Calculated properties

DFT (r2SCAN) run on TlY(BO3)2 [R-3], (10-14) surface finished: surface energy = 0.8 J/m^2
DFT (r2SCAN) run on Sc2Zr3N4 [P-3m1], (10-13) surface finished: surface energy = 1.4 J/m^2
r2SCAN+rVV10 run on HgTeSe2 [C2/m], (111) surface finished: surface energy = 0.3 J/m^2
r2SCAN+rVV10 run on AgMgInSe3 [C2221], (101) surface finished: surface energy = 0.5 J/m^2
r2SCAN+rVV10 run on Hg2CdSe2S [Cm], (010) surface finished: surface energy = 0.4 J/m^2
DFT (r2SCAN) run on MgZn3O4 [Pmn21], (120) surface finished: surface energy = 1.2 J/m^2
DFT (r2SCAN) run on beta-YAl3 [R-3m], (02-21) surface finished: surface energy = 1.3 J/m^2
DFT (r2SCAN) run on Hf2Ni2Pd [P4/mbm], (201) surface, no spin finished: surface energy = 1.9 J/m^2
DFT (r2SCAN) run on RaGe7N10 [Pc], (011) surface (remark: may be polar) finished: surface energy = 1.4 J/m^2
DFT (r2SCAN) run on Cu8InSn3S12 [P1], (12-1) surface finished: surface energy = 0.4 J/m^2
r2SCAN+rVV10 run on Mg3ZnTe4 [Pmn21], (120) surface finished: surface energy = 0.4 J/m^2
DFT (r2SCAN) run on NiZnGa [P42/mmc], (110) surface, no spin finished: surface energy = 1.5 J/m^2